Calculated properties

cubic IrMnCrSi in No. 216
functional: DFT-PBEsol
remark: doubtful
bulk modulus B_0: 241 GPa

orthorhombic Ni4PtCo in No. 65
functional: EAM (force field)
bulk modulus B_0: 197 GPa